Calculated properties

We ran optB86b-vdW on monoclinic SrZrTi2O7 in C2, #5 (on the lattice of CaZrTi2O7) and found that its harmonic mean of the directional hole effective masses is 1.968 m_0.